Simulation summary

When Zn8LaCa3 (#160) is calculated with DFT-r2SCAN, the bare Drude plasma energy is 4.17 eV, the lowest of the three principal unscreened plasma energies is 3.86 eV, the lowest bulk plasmon energy is 11.63 eV, the LSPR quality factor −ε′/ε″ (λ = 633 nm) is 1.3, the solar absorptance of an opaque sample is 27 % and the luminous transmittance of a 10 nm thick film is 31 %.
We ran DFT-r2SCAN on Cu2Au8Sn (C2/m) and found that its bare Drude plasma energy is 6.38 eV, its lowest of the three principal unscreened plasma energies is 6.21 eV, its LSPR quality factor −ε′/ε″ (λ = 633 nm) is 1.3, its solar absorptance of an opaque sample is 25 %, its luminous transmittance of a 10 nm thick film is 35 % and its hyperbolic spectral bandwidth Δ(ħω) is 0.00 eV.
When GaCo2Sr (#194) is calculated with DFT-r2SCAN, the bare Drude plasma energy is 4.43 eV, the lowest of the three principal unscreened plasma energies is 0.76 eV, the lowest bulk plasmon energy is 5.82 eV, the LSPR quality factor −ε′/ε″ (λ = 633 nm) is 0.20, the solar absorptance of an opaque sample is 45 % and the luminous transmittance of a 10 nm thick film is 36 %.
When In3ZnPd2La3 (#189) is calculated with DFT-r2SCAN, the bare Drude plasma energy is 2.76 eV, the lowest of the three principal unscreened plasma energies is 2.18 eV, the lowest bulk plasmon energy is 11.95 eV, the LSPR quality factor −ε′/ε″ (λ = 633 nm) is 0.20, the solar absorptance of an opaque sample is 42 % and the luminous transmittance of a 10 nm thick film is 24 %.
When MgRh4Sn3 (I4/mmm) is calculated with DFT-r2SCAN, the bare Drude plasma energy is 4.84 eV, the lowest of the three principal unscreened plasma energies is 4.18 eV, the lowest bulk plasmon energy is 16.97 eV, the solar absorptance of an opaque sample is 43 %, the luminous transmittance of a 10 nm thick film is 31 % and the hyperbolic spectral bandwidth Δ(ħω) is 0.00 eV.
We ran DFT-r2SCAN on Pd3SrP (#129) and found that its bare Drude plasma energy is 3.26 eV, its lowest of the three principal unscreened plasma energies is 3.20 eV, its lowest bulk plasmon energy is 12.45 eV, its solar absorptance of an opaque sample is 49 %, its luminous transmittance of a 10 nm thick film is 29 % and its hyperbolic spectral bandwidth Δ(ħω) is 0.00 eV.
When Zn2Cu5Ti (#139) is calculated with DFT-r2SCAN, the bare Drude plasma energy is 4.39 eV, the lowest of the three principal unscreened plasma energies is 2.59 eV, the lowest bulk plasmon energy is 13.42 eV, the solar absorptance of an opaque sample is 40 %, the luminous transmittance of a 10 nm thick film is 19 % and the hyperbolic spectral bandwidth Δ(ħω) is 0.00 eV.
When Ti2Rh6H (Fm-3m) is calculated with DFT-r2SCAN, the bare Drude plasma energy is 5.68 eV, the lowest bulk plasmon energy is 9.27 eV, the LSPR quality factor −ε′/ε″ (λ = 633 nm) is 0.05, the solar absorptance of an opaque sample is 35 %, the luminous transmittance of a 10 nm thick film is 9 % and the interband ε2 averaged over 800–2500 nm is 37.